First-principles data

LDA run on Au6Ag5Sn, (010)-oriented film, ~9 Å thick ({11-20} of the parent hexagonal lattice) finished: work function = 4.9 eV
WC run on Si2Te, sheet finished: work function = 3.8 eV